DFT results

Compound; Symmetry; System; Functional; Largest spin moment on one atom [μB]
VGaO₃; R3c, No. 161; in the AlGaO₃ lattice; hybrid DFT (HSE06); 1.862
RbMgCrCl₆; P312, No. 149; ferromagnetic (101̄1) planes stacked antiferromagnetically; B3LYP; 2.914